WVCN in Amm2 was studied in DFT-r2SCAN (remark: doubtful), where its ρ(300 K) equals 19.5 μΩ-cm.
Within DFT-PBEsol, HfTaNbC3 in P4mm is found to have a ρ(300 K) of 24.3 μΩ-cm.